Calculated properties

HSE06 predicts that V_As near the interface of coherently strained Al₀.₂₅Ga₀.₇₅As on GaAs(001) (5.0 Å deep in Al₀.₂₅Ga₀.₇₅As from interface 1, site coordinated by 1 Al and 3 Ga) (remark: one site in one model; one charge is only metastable; this method missed its lab check) has a transition level above valence band of Al0.25Ga0.75As (+2/+1) of -0.20 eV and a transition level below conduction band of Al0.25Ga0.75As (+2/+1) of 1.77 eV.